First-principles data

Zr2(CN2)N2 in P-3m1, trigonal by r2SCAN, of the electrons alone, at long wavelengths -> Δn 0.259, refractive index 2.520
ordered K0.5Na0.5AlTe2 in I-4, tetragonal by r2SCAN, of the electrons alone, at long wavelengths -> Δn 0.082, refractive index 2.314
ZnGeTe2 in P3m1, trigonal by r2SCAN, of the electrons alone, at long wavelengths -> Δn 0.467, refractive index 3.781
defect chalcopyrite HgGa2Se4 in I-4 by r2SCAN, of the electrons alone, at long wavelengths -> Δn 0.062, refractive index 2.760
BaCdSnAs2 in Cmc21, orthorhombic by r2SCAN, of the electrons alone, at long wavelengths -> Δn 0.233, refractive index 3.380
Fr2GeF6 in Fm-3m, cubic by HSE06, of the electrons alone, at long wavelengths -> Δn 0.000, refractive index 1.410
LaAg(IO3)4 in Cc, monoclinic by r2SCAN, of the electrons alone, at long wavelengths -> Δn 0.066, refractive index 1.982
ordered Sr0.5Ca0.5I0.5Br1.5 in P21/c, monoclinic by r2SCAN, of the electrons alone, at long wavelengths -> Δn 0.018, refractive index 1.862
thallium lead triiodide (TlPbI3) in Cmcm, orthorhombic by r2SCAN, of the electrons alone, at long wavelengths -> Δn 0.135, refractive index 2.481
zirconyl sulphate (ZrO(SO4)) in Cmc21, orthorhombic by r2SCAN, of the electrons alone -> Δn 0.096, refractive index 1.681
Cs2LiYF6 in Fm-3m, cubic by HSE06, of the electrons alone, at long wavelengths -> Δn 0.000, refractive index 1.500
BeGe2F6 in C2, monoclinic by r2SCAN, of the electrons alone -> Δn 0.074, refractive index 1.593
NaMoO3F in Pnma, orthorhombic by HSE06, of the electrons alone, at long wavelengths -> Δn 0.262, refractive index 1.718
Pt2TeCl2 in Ibam, orthorhombic by r2SCAN, of the electrons alone -> Δn 1.165, refractive index 2.741
KTlTe3 in Imm2, orthorhombic by r2SCAN, of the electrons alone, at long wavelengths -> Δn 1.965, refractive index 3.785
Sr2AgBiSe4 in Cmmm, orthorhombic by r2SCAN, of the electrons alone, at long wavelengths -> Δn 0.251, refractive index 3.154
vacancy-ordered double perovskite cesium hexabromostannate(IV) by r2SCAN, of the electrons alone -> Δn 0.000, refractive index 1.838
SbBO3 in P21, monoclinic by r2SCAN, of the electrons alone -> Δn 0.270, refractive index 1.912
LiNd3SiSe4S3 in P63 by r2SCAN, of the electrons alone, at long wavelengths -> Δn 0.002, refractive index 2.657
RbTlI2Br2 in I4mm, tetragonal by r2SCAN, of the electrons alone, at long wavelengths -> Δn 0.802
monoclinic sodium hexafluoroscandate by r2SCAN, of the electrons alone, at long wavelengths -> Δn 0.008, refractive index 1.413; vs measured: refractive index 1.368 (β, at 589 nm, in the basal plane)
CsPO3 in P21/c by HSE06, of the electrons alone, at long wavelengths -> Δn 0.006, refractive index 1.522
zirconium chloride (ZrCl4) in Cmmm, orthorhombic by r2SCAN, of the electrons alone -> Δn 0.237, refractive index 1.822
mercuric tungstate (HgWO4) in C2/c, monoclinic by HSE06, of the electrons alone, at long wavelengths -> Δn 0.231, refractive index 2.038
ordered K0.5Na0.5Cl in Imma, orthorhombic by r2SCAN, of the electrons alone, at long wavelengths -> Δn 0.004, refractive index 1.533
ordered K0.5Na0.5AlSe2 in I422, tetragonal by r2SCAN, of the electrons alone, at long wavelengths -> Δn 0.190, refractive index 2.183
diyttrium trichloride (Y2Cl3) in C2/m, monoclinic by r2SCAN, of the electrons alone -> Δn 0.645, refractive index 2.576
LuCuTe2 in P2/m, monoclinic by r2SCAN, of the electrons alone, at long wavelengths -> Δn 0.101, refractive index 3.302
Cs2SnS3 in Cmcm, orthorhombic by r2SCAN, of the electrons alone, at long wavelengths -> Δn 0.233, refractive index 2.011
Sc(SCN)Cl2 in Pmc21, orthorhombic by r2SCAN, of the electrons alone, at long wavelengths -> Δn 0.268, refractive index 1.912
Ba3I5Cl in Amm2, orthorhombic by r2SCAN, of the electrons alone -> Δn 0.028, refractive index 2.001
demicheleite-(Cl) (bismuth thiochloride) by r2SCAN, of the electrons alone, at long wavelengths -> Δn 0.418, refractive index 2.650